First-principles data

compound & case & method & remark & initial-state Mg 2p binding-energy shift from the perfect crystal (mean over 3 atoms 3.8 Å from the defect's centre) [eV] & initial-state Mg 2p binding-energy shift from the perfect crystal (mean over 2 atoms 4.0 Å from the defect's centre) [eV] & initial-state Mg 2p binding-energy shift from the perfect crystal (one atom 4.3 Å from the defect's centre) [eV] \\
\hline
periclase (MgO) & Li substituting for Mg paired with Ti substituting for Mg (Li(Mg)–Ti(Mg)), charge +1 & r2SCAN meta-GGA & such values missed their lab check, which had only other elements & 0.15 & 0.51 & 0.14 \\